Calculated properties

Within LAK on r2SCAN geometries, an In atom (bonded to 5 O; 3.91 Å from the defect) at two interstitial H from a split H2 (charge 0; as one H on metal and a hydroxyl; the metals nearest to either H are Zn at 1.7 Å, In at 2.1 Å, In at 2.6 Å, In at 2.8 Å and In at 2.9 Å) in amorphous In-Zn-O with In:Zn = 2:1 (remark: such values missed their lab check, which had only other elements; a learned potential made the glass; the sign means little, as η is near 1) is found to have a quadrupole coupling C_Q of ¹¹⁵In of 169 MHz.